{"compound": "Mo(110), with half a layer of O in threefold hollows (2×1) versus methylated amorphous SiO2 (a model of SiOCH), with 2.8 Si-CH3 and 1.4 OH per nm²", "system": "initial uptake of tricarbonyl(2,3-dimethylbutadiene)ruthenium with no inhibitor, partial pressure of the precursor: 10 Pa", "method": "transition-state theory on r2SCAN+rVV10 (no better than guessing on published processes)", "remark": "this method missed its lab check on sticking probabilities; first steps on ideal surfaces, not a film's selectivity; one patch of a glass that a learned potential made; the limits are for a further step that takes 1 s or no time; the slab may have a lower form; this approach missed its lab check on selectivity; uptake on O-covered Mo may be too high; uptake on SiOCH may be too low", "lower limit of the decimal logarithm of the uptake rate on Mo covered with O relative to that on SiOCH at 350 °C": 8.7}